Calculated properties

* defect chalcopyrite HgIn2Se4, (100) facet: r2SCAN+rVV10 specific surface energy 0.53 J m⁻²
* NbRhSb (F-43m), (211) surface: r2SCAN specific surface energy 1.18 J m⁻²